First-principles data

formula	space group	case	method	remark	result
LiHfIrGe	F-43m	-	DFT-LDA	-	elastic stiffness coefficient c44 113.9 GPa; VRH Poisson's ratio 0.307; aggregate compressional wave velocity V_P 4.685 km s⁻¹; polycrystalline transverse sound velocity 2.472 km s⁻¹; Θ_D (elastic) 337.4 K
Hf₃S₃Se₂Te	P3m1	+2.25% biaxial strain in the (0001) plane, other dimensions held	MS0	doubtful: the gap is so narrow that the bands may be crossed or inverted	calculated E_gap 0.02 eV